Calculated properties

compound & space group & case & theory & remark & result \\
\hline
ScPd₇Ge₂ (scandium palladium germanide) & I4/mmm, no. 139 & (100) surface, 8.0 Å thick layer & r2SCAN+SOC & - & density of states within about 0.2 eV of the Fermi level 0.370 states/eV per atom \\
Ti₃InS₆ (titanium indium sulfide) & P3̄m1, no. 164 & neutral S self-interstitial (Sᵢ), 30-atom simulation cell & PBEsol+DMFT & - & largest lasting moment of a d shell in the paramagnet 0.107 μB; largest instantaneous moment of a d shell 1.483 μB \\
(112̄0) intermetallic Ni₂CuAl₂ surface & R3m, no. 160 & 6.7 Å thick layer & HSE06 hybrid DFT & - & work function 4.38 eV \\
Cd₇HgS₆Te₂ & P3m1, no. 156 & - & r2SCAN meta-GGA & - & lattice constant a 4.283 Å; lattice constant c 27.93 Å \\
Au3Cu7Ga4 & P-1 & neutral Cu vacancy (next to 1 Au, 6 Cu and 4 Ga), 28-atom cell, from the pure elements & r2SCAN meta-GGA & - & formation energy 0.18 eV \\
intermetallic Mg₅Ag₅Zn₂ & C2/m, no. 12 & - & DFT (PBEsol) & - & density of states within about 0.4 eV of the Fermi level 0.303 states/eV per atom \\
SnSi₅C₆ & Pmm2, no. 25 & - & DFT-LDA & - & calculated widest gap near the Fermi level 0.835 eV; calculated gap between filled and empty levels 0.835 eV \\
intermetallic VSn₂ & P6₂22, no. 180 & - & PBEsol+DMFT & - & calculated band gap 0.00 eV \\
intermetallic Ti₂Pd & - & film, in (101) orientation,, ~12 Å thick, outermost Ti replaced by Mg & HISS & - & density of states within about 0.2 eV of the Fermi level 0.584 states/eV per atom \\
Ta2NbB6 & P-31m & - & r2SCAN meta-GGA & - & lattice constant a 5.354 Å; lattice constant c 3.318 Å \\
MgGeP2 & I-42d & Cd substituting for Ge, 1 in 8 & SCAN & doubtful: it includes the strain energy of another functional's geometry & substitution energy 2.12 eV \\
Hf₂TiGeO₈ & Pmmm, no. 47 & In dopant on a Ti site (InTi), 1-in-4 replacement & r2SCAN meta-GGA & - & lattice constant a 3.097 Å; lattice constant b 6.601 Å; lattice constant c 6.697 Å; mean distance from the doped site to its 6 nearest neighbours 2.134 Å; change in volume per atom 1.717 % \\
intermetallic Zr₄VIrGa₂ & I4/mmm, no. 139 & - & DFT (PBEsol) & - & density of states within about 0.4 eV of the Fermi level 0.838 states/eV per atom \\
CrRh2Te4 & C2/m & - & HISS & - & net magnetic moment 0.58 μB per atom \\
(101̄1) intermetallic RuCu₂Al₆ surface & P3̄m1, no. 164 & 9.9 Å thick layer & HSE06 hybrid DFT & - & work function 4.01 eV \\
Hf₆O (hafnium oxide) & C2/m, no. 12 & N dopant on an O site (NO), 1-in-4 replacement & r2SCAN+rVV10 & - & density of states within about 0.4 eV of the Fermi level 0.590 states/eV per atom \\
intermetallic Pt₃Cu₂ & R3̄m, no. 166 & - & PET-MAD-S 1.6 (machine-learned potential) & - & elastic constant C44 61.48 GPa; Poisson's ratio (Hill average) 0.336; longitudinal speed of sound in a polycrystal 4.342 km/s; transverse speed of sound in a polycrystal 2.160 km/s; elastic Debye temperature 299.8 K \\
intermetallic HfZr₂Zn₃ & P4/mmm, no. 123 & - & DFT (PBEsol) & without LO-TO splitting & highest zone-center phonon frequency 199 cm⁻¹ \\
Pd4Au4Bi & I4/mmm & - & r2SCAN meta-GGA & - & volume 17.2 Å³ per atom \\
RbKCd₂As₂ (rubidium potassium cadmium arsenide) & P3̄m1, no. 164 & - & HSE06 hybrid DFT & - & calculated smallest direct gap 0.405 eV \\
ZrPtPdIn & F-43m & (110) surface, 6.9 Å film & r2SCAN+SOC & - & work function 4.12 eV \\
Cd₂ZnS₂Se & Cm, no. 8 & neutral missing S atom (VS) (next to 4 Cd), 24-atom simulation cell & DFT (PBEsol) & doubtful: it relaxed to a cell whose proportions differ from the given one's by over 8% & calculated widest gap near the Fermi level 1.338 eV; calculated gap between filled and empty levels 1.338 eV \\
K₅NaP₂ (potassium sodium phosphide) & P3m1, no. 156 & - & DFT (PBEsol) & doubtful: the cell and its end members may not have kept one structure & energy of mixing from Na3P and K3P in the P63/mmc structure 22.20 meV/atom \\
Al₅P₂Sb₃ & Imm2, no. 44 & - & MACE-MPA-0 (machine-learned potential) & - & bulk modulus 66 GPa \\